DFT results

Within r²SCAN, Li(Pd) (next to 6 Ge, 2 Ni and 2 Pt) in PtPd2Ni5Ge8 (Pm) (1-in-4 replacement) is found to have a mean density of states in a window of roughly ±0.4 eV centred on EF of 0.316 states/eV per atom.
Within HSE06, the (010) facet of Ti3C2N (Immm) (8.5 Å slab) (remark: doubtful) is found to have an electron work function of 3.7 eV.
Within r²SCAN, H(i)⁰ in TaNbC2 (P-1) (simulation box of 32 atoms) is found to have a max. displacement of host atoms of 0.169 Å.
Within r²SCAN, the (110) facet of Sc4TiN5 (I4/mmm) (8.8 Å slab) is found to have an average nearest-neighbor distance of 2.146 Å, a slab thickness between the outermost nuclei of 6.693 Å and a shortest interatomic distance of 1.957 Å.
In4AlPAs4 (I-4m2) was studied in HSE06, where its V/N equals 27 Å³/atom.
Within r²SCAN, the (110) facet of MgAuSb (F-43m) (9.1 Å slab) is found to have a mean density of states in a window of roughly ±0.2 eV centred on EF of 0.124 states/eV per atom.
The (10-10) facet of CeSn (P6_3/mmc) (11.3 Å slab) was studied in HSE06, where its calculated electronic band gap equals 0.0 eV.
Within r²SCAN, MnF2 (Pbcn) is found to have a maximum local spin moment of 4.390 μ_B. Experiment gives MnF2 (rutile, P42/mnm) an ordered moment of 5 μB (for Mn).
The (10-10) facet of Rh2In2Sn (P-3m1) (11.5 Å slab) was studied in HSE06 (remark: doubtful: it includes the strain energy of another functional's geometry), where its surface energy σ equals 1.4 J/m2.
Ge(Al) in CaAl2Te4 (Cccm) (1-in-12 replacement) was studied in BEEF-vdW (remark: doubtful: it includes the strain energy of another functional's geometry), where its substitutional energy equals 1.4 eV.
Within HSE06, the (110) facet of Rb2VF2Cl4 (C2/m) (5.6 Å slab) is found to have a CBM depth below vacuum of 4.5 eV.
Within r²SCAN, the (001) facet of TaSn (P2_13) (10.8 Å slab) is found to have an electron work function of 4.1 eV.
Within r²SCAN, the (100) surface of YbFe4Ge2 (P42/mnm) (10.6 Å film) (remark: doubtful) is found to have an electron work function of 4.5 eV.
The (100) facet of Rb2NaLaF6 (I4/m) (12.7 Å slab) was studied in HISS, where its CBM depth below vacuum equals 1.1 eV.
Within HSE06+D3(BJ), V(H)⁰ in Cu2PtC6N8H6 (P-3m1) (simulation box of 69 atoms) (remark: doubtful) is found to have a calculated largest gap near EF of 2.610 eV.
Within PBEsol, TaNb5Ru6 (Immm) is found to have a bulk elastic modulus of 257 GPa.
Zr10Ga6N (P-31m) was studied in PBEsol, where its mean density of states in a window of roughly ±0.4 eV centred on EF equals 0.829 states/eV per atom, its polycrystalline shear modulus in the Voigt-Reuss-Hill approximation equals 61.01 GPa, its E_VRH equals 157.0 GPa, its stiffness matrix element C11 equals 226.9 GPa, its stiffness matrix element C12 equals 99.20 GPa and its stiffness matrix element C13 equals 83.96 GPa.
Ti5Ge3 (P63/mcm) was studied in PBEsol, where its mean density of states in a window of roughly ±0.4 eV centred on EF equals 0.739 states/eV per atom.
Ni(Ru) in YRu2GeP (I4mm) (1-in-10 replacement) was studied in MACE-MPA-0 (machine-learned potential), where its substitutional energy equals 0.3 eV.
The (010) surface of LiFePb2O6 (C2/c) (7.9 Å film) was studied in PBEsol (remark: not the ground state), where its surface energy σ equals 0.5 J/m2.
IrCo3Ni (R3m) was studied in MACE-MPA-0 (machine-learned potential), where its lowest optical phonon frequency at Γ (imaginary shown as negative) equals 69.60 cm⁻¹.
Ta3Mn3Co3Al2Ga (Imm2) was studied in MACE-MPA-0 (machine-learned potential), where its polycrystalline shear modulus in the Voigt-Reuss-Hill approximation equals 96.35 GPa, its E_VRH equals 251.0 GPa, its maximum phonon frequency at Γ (simulation cell) equals 341.5 cm⁻¹, its ΔE_mix vs. F-43m TaMnCoGa and F-43m TaMnCoAl equals 1.751 meV atom⁻¹, its Poisson's ratio νH in the Hill approximation equals 0.303 and its polycrystalline longitudinal sound velocity equals 5.672 km s⁻¹.
Within r²SCAN+rVV10, the (110) facet of Ti5Co4Cu (P4/mmm) (8.3 Å slab) (remark: doubtful) is found to have a magnetic moment per atom of 0.1 μ_B/atom.
V(Se)⁰ (4-fold site) in GeSe (Cm) (Ge-rich environment, 30 atoms per supercell) was studied in WC (remark: doubtful: it includes the strain energy of another functional's geometry), where its formation enthalpy equals 1.7 eV.